Calculated properties

With DFT-r2SCAN, we obtain for the nearest metal to an H on metal at interstitial H (charge -1) in low-density non-crystalline InGaZnO4 (mass density 5.53 g/cm³) (remark: such values missed their lab check; a learned potential made the glass; some sites include a lasting rearrangement of the glass; most sites probably have a lower form) a size of the quadrupole coupling C_Q of ⁶⁷Zn (mean over 15 sites where that is Zn) of 21.1 MHz, a size of the quadrupole coupling C_Q of ⁶⁷Zn (lowest of 15 sites where that is Zn) of 10.8 MHz, a size of the quadrupole coupling C_Q of ⁶⁷Zn (highest of 15 sites where that is Zn) of 38.1 MHz, a scatter (1σ) of the size of the quadrupole coupling C_Q of ⁶⁷Zn (over 15 sites where that is Zn) of 8.8 MHz, a size of the quadrupole coupling C_Q of ⁶⁷Zn (mean over the 8 sites where it's bonded to 3 O and 1 H) of 22.8 MHz and a size of the quadrupole coupling C_Q of ⁶⁷Zn (mean over the 6 sites where it's bonded to 4 O and 1 H) of 20.0 MHz.